Task: estimate the LAK on r²SCAN geometries result for an O atom (neighbours Ga at 1.86 Å (which has 4 O), In at 2.12 Å (5 O), In at 2.13 Å (3 O); 2.79 Å from the defect) at an O vacancy holding one H (charge 0; as H on metal; the missing O was bonded to 2 In, 1 Ga and 1 Zn; nearest metals Ga at 1.8 Å, Zn at 1.8 Å, In at 2.3 Å, In at 3.5 Å and In at 3.6 Å) in InGaZnO4 (amorphous, quench rate = 270 K/ps) (remark: not checked against measurements; a learned potential made the glass; this form is never the stable one in HSE06).
Answer: ¹⁷O Fermi contact term -37.5 MHz, ¹⁷O HFC tensor principal value of least magnitude -27.8 MHz, principal ¹⁷O HFCC (middle in magnitude) -28.2 MHz and ¹⁷O hyperfine principal value (largest in magnitude) -56.4 MHz